Computed values

Compound  Space group  Functional  Formation energy [eV/atom]
C14H14N4S6  P-1  r²SCAN+D3(BJ)-ATM  -0.04
BaHgP  P63/mmc  LDA  -0.81
Mo3Pt5  Cmmm  SevenNet-0 (machine-learned potential)  -0.32
Mo5Cr  C2/m  GGA-PBEsol  0.04